compound & space group & system & method & remark & magnetic moment [Bohr magnetons per atom] \\
\hline
tetragonal CrTaC$_{2}$ & P4/mmm & - & HSE06 & - & 0.66 \\
tetragonal LiUN$_{2}$ & I4$_{1}$/amd & (001) slab, film thickness 13.8 Å & PBEsol & - & 0.25 \\
tetragonal Hf$_{5}$MnRh$_{4}$ & P4/mmm & (110) slab, film thickness 9.0 Å & LDA & - & 0.08 \\
monoclinic CoPtAl$_{6}$ & Cm & - & PBEsol & - & 0.11 \\
orthorhombic MnVSb$_{2}$O$_{8}$ & Cmmm & (100) slab, film thickness 9.7 Å & HSE06 & - & 0.28 \\
tetragonal TaTi$_{2}$O$_{6}$ & P4$_{2}$/mnm & - & HSE06 & - & 0.11 \\
cubic TiCrMnAl & F-43m & (110) slab, film thickness 8.4 Å & r2SCAN+rVV10 & doubtful & 1.21 \\
orthorhombic Hf$_{2}$WTiO$_{8}$ & Imm2 & (100) slab, film thickness 10.0 Å & HSE06 & - & 0.17 \\